Within DFT-r2SCAN, a free-standing 2D crystal of TiBr3 (uniaxial strain εxx = -1.5%, x ∥ shortest lattice vector) is found to have an ionization energy of 5.2 eV.

CdBeSSe in P3m1 was studied in DFT-PBEsol (remark: without LO-TO splitting), where its ω_max(Γ) equals 515 cm-1.

Within DFT-PBE, MoNi15Al4 in P4/mmm, #123 is found to have a formation energy per atom of -0.4 eV/atom.

WReS4 in P-3m1, #164 was studied in PET-OMAD-S (machine-learned potential) (remark: doubtful: it includes the strain energy of another functional's geometry), where its formation energy per atom equals -0.6 eV/atom.